1. ordered Pb2SnS2Te0.5Se0.5 [C2]: revPBE (remark: doubtful: it includes the strain energy of another functional's geometry) excess enthalpy over a mechanical mixture of Imm2 Pb2SnS2Se and Imm2 Pb2SnS2Te 1.228 meV per atom